Simulation summary

Ni3Fe5AlCr3O15N [Cm] by r2SCAN meta-GGA => net moment 0.00 μB/atom
Ta2NiO4Se2 [C2/c] by r2SCAN meta-GGA => net moment 0.00 μB/atom
TiMo3B8 [P-6m2] by r2SCAN meta-GGA => net moment 0.00 μB/atom
Cr3Ni3Pd [Cmmm] by r2SCAN meta-GGA => net moment 0.14 μB/atom
CsCl-type CsI [Pm-3m] by r2SCAN meta-GGA => net moment 0.00 μB/atom
SrLaMn3Pd9Sb3P4 [P-6] by r2SCAN meta-GGA => net moment 0.00 μB/atom
HgV2O6 [Pbcn] by r2SCAN meta-GGA => net moment 0.00 μB/atom
MnCoB [Fmmm] by r2SCAN meta-GGA => net moment 0.63 μB/atom
WFe3Ge4 [R3] by r2SCAN+rVV10 => net moment 0.86 μB/atom
Ni4Pd13Sn3 [P4/mmm] by r2SCAN meta-GGA (remark: the magnetic order is undecided) => net moment 0.00 μB/atom
Sn2SbO6 [P-1] by r2SCAN+rVV10 => net moment 0.00 μB/atom
CrNbRuSe6 [P1] by r2SCAN+rVV10 (remark: the magnetic order is undecided) => net moment 0.01 μB/atom
InZrRuO6 [P312] by r2SCAN+U => net moment 0.00 μB/atom
MnScVO5 [C2/c] by r2SCAN+U => net moment 0.00 μB/atom
SrSO4 (strontium sulfate) [I-42m] by r2SCAN meta-GGA => net moment 0.00 μB/atom
Pb2TiO5 [Pbam] by r2SCAN+rVV10 => net moment 0.00 μB/atom
hexagonal nickel nitride by r2SCAN meta-GGA => net moment 0.00 μB/atom
CuMn3O4 [C2/m] by r2SCAN+U => net moment 0.00 μB/atom
Sc3Se3S [C2/m] by r2SCAN+rVV10 => net moment 0.00 μB/atom
InTiN2 [P3] by r2SCAN meta-GGA => net moment 0.00 μB/atom
BaMnSc2S5 [P2_1/m] by r2SCAN+U+rVV10 => net moment 0.00 μB/atom
NiCr2GeO6 [R3] by r2SCAN+U => net moment 0.00 μB/atom
Cs4TlAgMn2Cl12 [Cmmm] by HSE06 hybrid DFT (remark: the magnetic order is undecided) => net moment 0.40 μB/atom
GaSiO2 [Amm2] by r2SCAN meta-GGA => net moment 0.00 μB/atom
Mn2VS4 [P21/m] by r2SCAN+rVV10 => net moment 0.00 μB/atom
SrZnAl2S5 [P2_12_12] by r2SCAN meta-GGA => net moment 0.00 μB/atom
NiPd2O3 [Pm] by r2SCAN meta-GGA => net moment 0.00 μB/atom
YCrO3 (yttrium chromite) [R3c] by r2SCAN+U => net moment 0.00 μB/atom
GaSn4Sb [P6_3mc] by r2SCAN+rVV10 => net moment 0.00 μB/atom
Mg3Rh2Sb4 [R-3m] by r2SCAN+rVV10 => net moment 0.00 μB/atom
NaTi3RuV2O14 [Cm] by r2SCAN+U (remark: the magnetic order is undecided) => net moment 0.00 μB/atom
Hf9Zr5Ge2O32 [P-42m] by HSE06 hybrid DFT => net moment 0.00 μB/atom